Computed values

[DFT-r2SCAN] LaPt2In7 in I4/mmm, (101) surface, ending in half a plane of In over In and In: work function = 4.22 eV
[DFT-r2SCAN] Pd3Zn5 in Cmmm, (001)-oriented surface, outermost layer PdZn3, subsurface Pd2Zn2: work function = 4.59 eV
[DFT-r2SCAN] YIr6Ge3Si in P-6m2, (10-10)-oriented surface, outermost layer half a layer of Ir, subsurface Y: work function = 3.58 eV
[DFT-r2SCAN] Mg4Al in Immm, (001)-oriented surface, outermost layer Mg, subsurface Mg and Al: work function = 3.55 eV